PBEsol gives NbTaGe (space group I4/mmm) an elastic stiffness constant C33 of 374.7 GPa, an elastic stiffness constant C44 of 38.84 GPa and a Poisson's ratio from the Hill-averaged bulk and shear moduli of 0.388.